DFT results

ωB97M-V/SMD//B3LYP-D4 run on transition state in the aqueous cleavage of the Si-Br bond of Si(SiH3)3-Br (a cluster model of silicon after a halogen's etch) by acid hydrolysis with H3O⁺, no further explicit waters, etchant at 1 mol/L, direct path with no adduct; at this point: Si-O forms, Si-Br breaks and H transfer finished: Si-Br Wiberg bond order (bond to the leaving group) = 0.12, intrinsic atomic orbital charge on the central Si = 0.30 e, intrinsic atomic orbital charge on the leaving Br = -0.55 e, Si-O Wiberg bond order (forming bond) = 0.15